Computed values

formation of W(N(CH₃)₂)Cl₄ and SiH₃Cl from WCl₅ and SiH₃N(CH₃)₂ by gas-phase ligand exchange
functional: r2SCAN-D4//ωB97X-D3(BJ)
remark: not checked against measurements; strong spin-orbit coupling is left out
enthalpy barrier at 298 K with respect to the free reactants on the doublet potential energy surface: 1.8 kJ/mol

gas-phase reaction MnCp2 + HF → MnCpF + CpH
functional: PBE0-D3(BJ)
remark: not checked against measurements; a ground state's spin is unsure; the reactants first form a complex; the barrier from the reactants' complex may be much higher
enthalpy of activation at 298 K (one step, relative to separated reactants): -14.0 kJ/mol
entropy of activation at 298 K and 1 bar (elementary step, from separated reactants): -153 J/(mol K)

gas-phase abstraction Ru(EtCp)(dmpd) + OH → Ru(cyclo[C(CH2CH2)CHCHCHCH])(dmpd) + H2O, dmpd: 2,4-dimethylpentadienyl
functional: PW6B95-D3(BJ)//ωB97X-D3(BJ)
remark: the same calculation in ωB97M-V missed its lab check on activation energies; the saddle lies below the separated products
enthalpy barrier at 298 K with respect to the free reactants on the doublet potential energy surface: -26.5 kJ/mol

H + SiCl₄ → HCl + SiCl₃ (abstraction, gas phase)
functional: r2SCAN-D4//ωB97X-D3(BJ)
remark: the same calculation in ωB97M-V missed its lab check on activation energies
enthalpy barrier at 298 K with respect to the free reactants on the doublet potential energy surface: 47.8 kJ/mol

gas-phase reaction Pb(NEtMe)2 → PbH(NEtMe) + MeN=CHMe
functional: PBE0-D3(BJ)
remark: not checked against measurements
Δ‡H at 298 K (one step): 110.1 kJ/mol
one-step activation entropy at 298 K and 1 bar: 1 J/(mol K)

gas-phase abstraction Ir(EtCp)(cod) + OH → Ir(cyclo[CH2CH2CHCHCH2CHCHCH])(EtCp) + H2O, cod: 1,5-cyclooctadiene
functional: ωB97M-V//ωB97X-D3(BJ)
remark: this method missed its lab check on activation energies
enthalpy barrier at 298 K with respect to the free reactants on the doublet potential energy surface: -18.2 kJ/mol

gas-phase protolysis Mo(CH2CHCH2)Cp(CO)2 + CH3OH → Mo(CH2CHCH2)(CH3O)(CO)2 + CpH
functional: ωB97M-V//ωB97X-D3(BJ)
remark: this method missed its lab check on activation energies; the saddle lies below the separated products; part of the path wasn't followed, so the barrier may be higher
ΔH‡(298 K) relative to separated reactants on the singlet surface: 150.4 kJ/mol

formation of Mo(NH₂)(OH)Cl₄ from MoOCl₄ and NH₃ via gas-phase addition
functional: CCSD(T)//ωB97X-D3(BJ)
remark: not checked against measurements; its basis overbinds saddles with such heavy atoms, so the barrier is probably too low
ΔH‡(298 K) relative to separated reactants on the singlet surface: 154.2 kJ/mol

gas-phase ligand exchange SiH3N(CH3)2 + SiH3N(CH3)2 → SiH2(N(CH3)2)2 + SiH4
functional: PBE0-D3(BJ)//ωB97X-D3(BJ)
remark: not checked against measurements
ΔH‡(298 K) relative to separated reactants on the singlet surface: 58.3 kJ/mol

gas-phase reaction GeH3(NiPr2) → GeH2 + HNiPr2
functional: r2SCAN-D4//PBE0-D3(BJ)
remark: not checked against measurements
Δ‡H at 298 K (one step): 191.3 kJ/mol

the gas-phase ligand exchange Si(OCH3)4 + SiH2Cl2 → SiCl(OCH3)3 + SiH2ClOCH3
functional: PBE0-D3(BJ)//ωB97X-D3(BJ)
remark: not checked against measurements; part of the path wasn't followed, so the barrier may be higher
ΔH‡(298 K) relative to separated reactants on the singlet surface: 83.9 kJ/mol

the gas-phase reaction SiCl4 + HF → SiFCl3 + HCl
functional: CCSD(T)//PBE0-D3(BJ)
remark: not checked against measurements; the barrier from the reactants' complex may be much higher
enthalpy of activation at 298 K (one step, relative to separated reactants): 132.2 kJ/mol